DFT results

| Formula | Space group | System | Method | Result |
|---|---|---|---|---|
| PdAuAl4 | - | slab model of the (101) surface, ~14 Å thick ({111} of the parent cubic lattice), outermost Al replaced by Ga | HSE06 hybrid DFT | calculated band gap 0.00 eV |
| Rh2CuSi | Fm-3m, cubic | copper-site zinc, sublattice concentration 1/8 | r²SCAN+rVV10 | density of states within about 0.4 eV of the Fermi level 0.349 states/eV per atom |